r2SCAN ΔSCF on HSE06 geometries predicts that an O atom (bonded to 1 Al at 1.76 Å, 1 Ga at 1.81 Å and 1 Zn at 2.04 Å; 4.7 Å from the defect's centre; 0.1 Å into the amorphous InGaZnO4 from the interface) at an O vacancy (charge 0; 0.2 Å into the amorphous InGaZnO4 from the interface) in a stack of amorphous Al2O3/amorphous InGaZnO4 heterostructure (remark: atoms' shifts narrowly missed their lab check; one small model of the interface) has a core-level O 1s binding-energy shift (relative to the same atom without the defect) of -0.05 eV.
r2SCAN+rVV10//rev-vdW-DF2 gives CH3CH(CH3)OH on Br/Mo(110) at an Br precoverage of 5.3 atoms/nm² (supercell area of 1.12 nm²) (remark: the same calculation in rev-vdW-DF2 missed its lab check on clean surfaces; the layer rearranges into a higher form than its reference, and a lower one may exist) an adsorption energy (negative if bound) of -0.92 eV and a change in adsorption energy from the clean surface (positive if weaker) of 0.28 eV.
r2SCAN gives an O atom (bonded to 2 In and 1 Ga; 2.81 Å from the defect) at an O vacancy holding one H (charge +1; as H on metal; the missing O was bonded to 3 Ga; nearest metals Ga at 1.7 Å, Ga at 1.9 Å, Ga at 2.4 Å, Ga at 3.6 Å and Ga at 3.8 Å) in amorphous oxide with a metal composition of In:Ga:Zn = 1:4:1 (remark: such values missed their lab check; a learned potential made the glass) a quadrupole coupling C_Q of ¹⁷O of 5.22 MHz and a field-gradient asymmetry η of 0.45.
r2SCAN predicts that an O atom (bonded to 2 Ga and 1 Zn; 2.96 Å from the defect) at an O vacancy (charge 0; the missing O was bonded to 2 Ga and 1 Zn; nearest metals Ga at 1.5 Å, Ga at 1.5 Å, Zn at 2.1 Å, Zn at 3.0 Å and Zn at 3.4 Å) in amorphous Ga-Zn mixed oxide with a molar Ga-to-Zn ratio of 1:5 (remark: such values missed their lab check; a learned potential made the glass) has a quadrupole coupling C_Q of ¹⁷O of 3.51 MHz and a field-gradient asymmetry η of 0.76.
ωB97M-V/C-PCM//B3LYP-D4 predicts that hydrolytic cleavage of the indium–arsenic bond of the InAs model compound In(OH)2(H2O)-AsH2 by H2O in an aqueous medium (1 extra explicit H2O, pure water, hydrolysis) (remark: this method missed its lab check; the metal has fewer neighbors than in many solids, so may react far more easily than its film; the metal may hold too few waters; ωB97M-V's barriers on metals are below measured ones) has a Gibbs energy barrier at 25 °C (largest rise from the reactants or any minimum reached first) of 120.6 kJ/mol and a log10 of the Eyring rate per bond in s⁻¹ (25 °C, in pure water) of -8.3.
r2SCAN predicts that an In atom (neighbours O at 2.16, 2.19, 2.20, 2.21, 2.23 and 2.34 Å; nearest metal Zn at 2.99 Å) in amorphous oxide with a metal composition of In:Ga:Zn = 2:3:1 (quenched, defect-free, sample ID 3) (remark: not checked against measurements; a learned potential made the glass) has an initial-state In 1s binding-energy shift (relative to its element's mean in the defect-free film) of 0.34 eV.
HSE06 gives yttrium at the hafnium position complexed with an oxygen monovacancy in monoclinic hafnium oxide (space group P21/c) (O site with 3 Hf ligands, mean bond length 2.08 Å, net spin moment 0 μB when the charge is -1 and 1 μB when it is -2) (remark: the pair isn't bound at some charges) a mass-weighted displacement ΔQ between the charge states (-1/-2) of 2.04 amu^½ Å and a largest displacement of an atom between the charge states (-1/-2) of 0.12 Å.
ωB97M-V/SMD//B3LYP-D4 gives the aqueous cleavage of the Si-O bond of Si(OSi(OH)3)F2-OSi(OH)3 (a cluster model of SiO2) by water (helped by H3PO4) (3 further explicit waters, etchant at 1 mol/L, associative path) (remark: this method missed its lab check) an electronic energy of the third intermediate relative to the separated reactants (adduct) of -32.9 kJ/mol, an electronic energy of the fourth transition state relative to the separated reactants (Si-O breaks) of -34.5 kJ/mol and an electronic energy of the product complex relative to the separated reactants of -45.6 kJ/mol.
r2SCAN+rVV10 on rev-vdW-DF2 geometries gives an ordered monolayer of the alkyne C6H10 (R-C≡CH → RCC* + ½ H2, R = butyl) on bare Au(111) (3.92 molecules per nm², 2 per cell) (remark: this kind of calculation missed its lab check; such changes were mostly too negative; without the herringbone reconstruction) a change in work function on coating of -2.06 eV.
HSE06 gives Pb on Si's site in α-quartz SiO2 (space group P3221) (charge -1, spin 1/2, about C1 symmetry, nucleus: Si with 4 O at 1.57 to 1.63 Å, 3.39 Å from the atom with the most spin) (remark: the isotropic part lacks core polarization) a principal ²⁹Si hyperfine value (smallest in size) of -12.3 MHz, a principal ²⁹Si hyperfine value (middle in size) of -12.5 MHz and a principal ²⁹Si hyperfine value (largest in size) of -16.3 MHz.
HSE06 on r2SCAN geometries gives an In atom (with a share of the trapped electrons; neighbours O at 2.11, 2.12 and 2.13 Å; nearest metal Ga at 2.62 Å; 5.15 Å from the defect) at an O vacancy holding one H (charge -1; as H on metal; the missing O was bonded to 3 Ga; nearest metals Ga at 1.8 Å, Ga at 1.8 Å, Ga at 2.6 Å, Ga at 3.4 Å and Ga at 3.5 Å) in amorphous In-Ga mixed oxide with a molar In-to-Ga ratio of 1:5 (remark: such values missed their lab check, which had only other elements; a learned potential made the glass; metals trap two of the electrons, and in HSE06 such forms are almost never as stable as charge +1; includes a lasting rearrangement of the glass) a quadrupole coupling C_Q of ¹¹⁵In of -300 MHz and a field-gradient asymmetry η of 0.39.
HSE06 gives oxygen at the nitrogen position complexed with sulfur at the nitrogen position in AlN (aluminum nitride) (charge +1, spin 1/2, about C1 symmetry, nucleus: Al with 3 N at 1.88 to 1.91 Å and 1 O at 2.04 Å, 2.69 Å from the atom with the most spin) (remark: this charge is never the stable one; the isotropic part lacks core polarization) a principal ²⁷Al hyperfine value (smallest in size) of 99.0 MHz, a principal ²⁷Al hyperfine value (middle in size) of 99.7 MHz and a principal ²⁷Al hyperfine value (largest in size) of 148 MHz.
HSE06 on r2SCAN geometries gives an O atom (bonded to 2 In and 1 Ga; 3.99 Å from the defect) at interstitial H (charge +1; as a hydroxyl; nearest metals Ga at 2.4 Å, Zn at 2.6 Å, In at 2.7 Å, Ga at 3.2 Å and Zn at 3.3 Å) in amorphous InGaZnO4 of low density (4.75 g/cm³) (remark: such values missed their lab check; a learned potential made the glass; includes a lasting rearrangement of the glass) a quadrupole coupling C_Q of ¹⁷O of 6.65 MHz.
ωB97M-V/SMD//B3LYP-D4 predicts that the intermediate in the aqueous oxidation of the Si-H bond of SiH3-H by ClO⁻ (3 further explicit waters, etchant at 1 mol/L, multistep oxidation; at this point: adduct) has a Si-H Wiberg bond order (bond to the leaving group) of 0.90, an intrinsic atomic orbital charge on the central Si of 0.63 e, an intrinsic atomic orbital charge on the leaving H of -0.19 e and a Si-O Wiberg bond order (new bond) of 0.25.
HSE06+D3(BJ) predicts that a near-interface oxygen interstitial in a-HfO2/ML-MoS2 (0.0 Å into the monolayer MoS2 from interface 2, bonded to 1 Hf + 1 S at charge 0, bonded to 1 Hf + 1 S at charge -2) (remark: one site in one model; a metastable level; includes a wider rearrangement of the stack; not converged with the cell's size; this method missed its lab check) has a vertical level above valence band of monolayer MoS2 (charge -1 to 0) of 1.65 eV, a relaxation energy after the vertical transition (charge -1 to 0) of 0.38 eV and a mass-weighted displacement ΔQ between the charge states (0/-1) of 2.3 amu^½ Å.
LDA + Landauer transport gives (101)-twinned MnP-type NiSi with Si replaced by Mn at the twin boundary (solute concentration per unit boundary area: 1.98 nm⁻²) (remark: the same calculation in r2SCAN missed its lab check on pure metals' clean boundaries; a lower structure may exist; what a magnetic solute adds depends strongly on the functional; may not be converged) a specific resistance of one spin channel alone (spin up) of 4.63 fΩ m² and a specific resistance of one spin channel alone (spin down) of 4.57 fΩ m².
rev-vdW-DF2 predicts that the reaction 5 MoH2Cp2(g) + 3 SiH4(g) → Mo5Si3(s) + 10 CpH(g) + 6 H2(g) (remark: this method missed its lab check, putting depositions too far uphill) has an electronic reaction energy of -2.61 eV, a reaction free energy with each gas at 1 bar (200 °C) of -8.14 eV, a reaction free energy with each gas at 1 bar (300 °C) of -9.33 eV and a reaction free energy with each gas at 1 bar (400 °C) of -10.50 eV.
r2SCAN+rVV10 on rescaled rev-vdW-DF2 geometries gives substitutional Nb at a top-layer Co site of the Co/Si-terminated CoSi2(110) surface (remark: the same calculation in rev-vdW-DF2 missed its lab check on pure metals) a substitution energy (Nb taken from solid Nb, Co returned to ferromagnetic solid Co) of 0.83 eV.
HISS gives H_O in a-InNbO (In:Nb = 5:1) (averaged over sites) (remark: a learned potential made the glass; not checked against measurements; leaves out levels buried in the valence band, so may be too shallow; some of its traps are shallow in r2SCAN, and may ionise in a larger cell) a filled Kohn-Sham defect level relative to the conduction band minimum (charge -1) of -1.27 eV.
PBEsol gives a rutile cell of 16 TiO2 formula units with 1 Ti replaced with Lu and 1 H inserted interstitially (lowest in energy of the arrangements tried, relaxed to σij = 0, P1 space group, indexed on the ideal rutile cell with a ≤ b) (remark: not checked against measurements; the rutile cell can't hold a distortion that may lower it; the cell is polar, so this may be a frozen ferroelectric's response; undoped rutile TiO2 comes out much too soft; includes local shifts around the defects) an ionic polarization from formal charges of 8.8 μC/cm².
r2SCAN with semicore states predicts that an In atom (bonded to 5 O at 2.09 to 2.22 Å) in amorphous In-Zn mixed oxide with a molar In-to-Zn ratio of 1:2 (quenched, defect-free, sample ID 3) (remark: such values missed their lab check, which had only other elements; a learned potential made the glass) has a quadrupole coupling C_Q of ¹¹⁵In of 123 MHz.
r2SCAN gives an O atom (neighbours Zn at 1.91 Å (which has 4 O), Zn at 1.93 Å (4 O), In at 2.11 Å (4 O); 2.7 Å from the defect) at interstitial H (charge -1; as H on metal; nearest metals Zn at 1.7 Å, In at 1.9 Å, Zn at 2.2 Å, Zn at 3.3 Å and In at 3.5 Å) in amorphous oxide with a metal composition of In:Ga:Zn = 5:1:6 (remark: such values missed their lab check; a learned potential made the glass; usually not the lowest form at this charge) a quadrupole coupling C_Q of ¹⁷O of 4.37 MHz and a field-gradient asymmetry η of 0.35.
rev-vdW-DF2 gives adsorbed AlH3I → adsorbed AlH3 + adsorbed I on θ-CuAl2(101) with Al/Cu termination a Al-I distance in the transition state (breaking bond) of 3.23 Å, a magnitude of the transition state's imaginary frequency (rigid slab) of 59 cm-1, a net Bader charge on the adsorbate in the transition state of -0.76 e and a zero-point correction to the forward barrier of 0.02 eV.
ωB97M-V//ωB97X-D3(BJ) gives the gas-phase reaction CpIn + CH3CH2OH → In(CH3CH2O) + C5H6 a Eckart tunneling factor at the highest transition state (100 °C) of 1, a Eckart tunneling factor at the highest transition state (200 °C) of 1, a Eckart tunneling factor at the highest transition state (300 °C) of 1 and a Eckart tunneling factor at the highest transition state (400 °C) of 1.
ωB97M-V/C-PCM//B3LYP-D4 gives the aqueous-phase attack of the OH⁻ ion that cleaves the Si–N bond of SiF3-N(SiH3)2 (a cluster representing silicon nitride) (extra explicit waters: 4, etchant: 1 M, mechanism: associative) (remark: this method missed its lab check; a structure keeps a stray imaginary mode) a Gibbs energy of the first intermediate relative to the separated reactants (adduct, 25 °C) of -0.6 kJ/mol.
r2SCAN predicts that Si diffusion along the coherent interface of W(001) with TiN(001) (1:1 supercell match, relative rotation 0°, with the strain (5.9% and 5.9%) applied to TiN) (remark: this method missed its lab check; an idealized interface) has a migration barrier of the pair of substitutional Si and a vacancy on W sites (along [010]) of 2.72 eV and a migration barrier of the pair of substitutional Si and a vacancy on W sites (along [-100]) of 2.72 eV.
rev-vdW-DF2 predicts that a bilayer of GaSe-type Ga2SeTe (Se-Ga-Ga-Te from the bottom) on GaSe-type Ga2SeTe (Te-Ga-Ga-Se from the bottom) midway between AbbA BccB and AbbA CaaC stacking (stacking listed bottom to top, anions in uppercase) (remark: not checked against measurements; sensitive to the choice of valence shells) has an energy relative to AbbA BccB stacking of 18.39 meV per unit cell and an interlayer spacing between the facing atomic planes of 3.276 Å.
r2SCAN+rVV10 predicts that the reaction Si-O + HCl → Si-Cl + H-O of one molecule with one Si-O bond in glassy SiO_x at x = 1.75 (Si40O70 structural model) (at one 1.64 Å bond picked for a low product, with the attacked Si bonded to 3 O and 1 Si, and the leaving O to 2 Si at an angle of 139° to the bond) (remark: this method missed its lab check on reaction energies; the glass is a bond-switching model) has a reaction energy (from the free gas and the empty glass, negative if favourable) of -0.36 eV.
HSE06-D3(BJ)//r2SCAN+rVV10 gives the etch step (*Ge)(*GeH)GeCl2 + HCl(g) → (*Ge)GeCl3 + *GeH2 (HCl breaking the Ge-Ge chain bond; once the site has reacted with 1 HCl) on H-covered Ge(110) with one adatom bound to each topmost Ge (cell area 1.36 nm²) (remark: its k-points omit Γ, so the gap may be too wide; other bonds change too; the saddle covers only a later part of the step) a computed gap of the thin slab with its surface states (at the transition state) of 0.84 eV.
PBEsol on r2SCAN+rVV10 geometries predicts that a shorted capacitor of polar (Pca21) Hf0.5Zr0.5O2 (111) between Ru(0001) electrodes (6 cation planes thick, ordered alloy, hcp Ru strained to fit the film, abrupt single-domain model, polarization counted from cubic fluorite, with Sr in place of all the outermost cations and 1 O removed for each outermost cation at its top interface, polarized toward the top interface) (remark: not checked against measurements; rough, as the potential in the film isn't linear) has a shift of the top interface's electron barrier from the stoichiometric interface's of 0.67 eV.
optB88-vdW//rev-vdW-DF2 predicts that CH3 adsorbed on the (10-15) face of ruthenium already covered with 1.8 cyclopentadienyl ligands per square nanometer (supercell area of 1.69 nm²) (remark: the same calculation in rev-vdW-DF2 missed its lab check on clean surfaces) has an adsorption energy (negative if bound) of -2.57 eV.
LAK on r2SCAN geometries predicts that an O atom (bonded to 2 In and 1 Ga; to 3 In and 1 Ga without the defect; 1.57 Å from the defect) at an O vacancy holding two H (charge +2; as one H on metal and a hydroxyl; the missing O was bonded to 2 In and 2 Ga; nearest metals Ga at 1.8 Å, Ga at 1.9 Å, In at 2.7 Å, In at 3.2 Å and Ga at 3.5 Å) in amorphous In-Ga mixed oxide with a molar In-to-Ga ratio of 2:1 (remark: such values missed their lab check; a learned potential made the glass; includes a lasting rearrangement of the glass) has a quadrupole coupling C_Q of ¹⁷O of 3.03 MHz.